Calculated properties

Calculations on Hf₃AlC₂ MAX phase with optB88-vdW (remark: doubtful: it includes the strain energy of another functional's geometry) yield an energy of formation of -0.92 eV per atom.

Calculations on hexagonal Ag₂In [P6₃/mmc] with MS2 (remark: doubtful: it includes the strain energy of another functional's geometry) yield an energy of formation of -0.05 eV per atom.

With SCAN, we obtain for trigonal HfZrVN₃ [P3m1] (remark: doubtful: it includes the strain energy of another functional's geometry) an energy of formation of -1.67 eV per atom.

Calculations on tetragonal Zr₃Ti₃In₂C₂ [P4̄m2] with GGA-PBE yield an energy of formation of -0.54 eV per atom.

With r²SCAN, we obtain for triclinic H₁₂CuPbN₂O₆ [P1̄] (remark: doubtful: it includes the strain energy of another functional's geometry) an energy of formation of -0.76 eV per atom.

Calculations on tetragonal Na₃NbO₈ [I4̄2m] with r²SCAN yield an energy of formation of -1.46 eV per atom.

Calculations on tetragonal PbCaHf₂O₆ [P4/mmm] with LDA yield an energy of formation of -3.15 eV per atom.

With MACE-MPA-0 (machine-learned potential), we obtain for orthorhombic AuAgHg₂ [Pmm2] an energy of formation of 0.08 eV per atom.

Calculations on monoclinic Co₃NiGe₂Si₂ [Pm] with GGA-PBE (remark: doubtful: it includes the strain energy of another functional's geometry) yield an energy of formation of -0.36 eV per atom.

Calculations on antarcticite (CaH₁₂O₆Cl₂) with GGA-PBEsol yield an energy of formation of -1.31 eV per atom. Experiment gives it a formation enthalpy of -2625 kJ/mol (trigonal).

With MACE-MPA-0 (machine-learned potential), we obtain for monoclinic Ti₃CrN₄ [C2/m] an energy of formation of -1.44 eV per atom.

Calculations on monoclinic Ga₅YN₆ [Cm] with PET-OMat-S (machine-learned potential) yield an energy of formation of -0.61 eV per atom.